Simulation summary

GeAsSe (Pnna, no. 52), point defect I_Se by r2SCAN+rVV10 -> r_min(I–Ge), charge state q = +1 2.63 Å, I off-site displacement, q = +1 0.14 Å, r_min(I–Ge), charge state q = -1 2.55 Å, I off-site displacement, q = -1 0.21 Å